r²SCAN predicts that solute Sb atoms in hexagonal zirconium diboride (space group P6/mmm) (chemical-potential range limited by precipitation of the pure elements or by vacancies forming spontaneously, without other compounds as competing phases) (remark: this method missed its lab check; may not be converged with the cell's size; this route is in doubt) has an equilibrium activation energy of diffusion by Zr vacancies, from its most stable site (Zr-rich) of 11.21 eV and an equilibrium activation energy of diffusion by Zr vacancies, from its most stable site (B-rich) of 6.15 eV.